First-principles data

[r2SCAN meta-GGA] Sr4InBi [Pmmn]: average atomic basin volume of strontium from Bader analysis = 24.5 Å3, average atomic basin volume of indium from Bader analysis = 63.6 Å3, average atomic basin volume of bismuth from Bader analysis = 64.1 Å3
[r2SCAN+rVV10] tetragonal Mg4TeSe2S [P-4m2, no. 115]: bulk modulus B = 49 GPa
[r2SCAN+rVV10 shifted to the HSE06 gap] Rb3Pr2AcTe6 [C2/m]: n(589 nm, E ⊥ ab) = 2.53, index of refraction for b-polarized light (589 nm) = 2.78, a-axis refractive index at 589 nm = 2.78
[r2SCAN+rVV10] tetragonal Rb4GeS4 [P4_2/nmc, no. 137]: ΔEf = -1.24 eV/atom
[r2SCAN meta-GGA] tetragonal CrRh4 [I4/m, no. 87]: average Bader charge of Cr = 1.01 e, average Bader charge of Rh = -0.25 e
[r2SCAN meta-GGA] BiRuTe [P21/c]: closest Ru–Te contact distance = 2.59 angstrom, closest Bi–Ru contact distance = 2.77 angstrom
[r2SCAN meta-GGA] rhombohedral Na3MnNp3S8 [R-3m, no. 166]: Mn atomic magnetic moment μ(Mn) = 4.37 μB, Np atomic magnetic moment μ(Np) = 3.24 μB
[r2SCAN meta-GGA] orthorhombic Ti6Ir5Cu [Cmmm, no. 65]: bulk modulus B = 225 GPa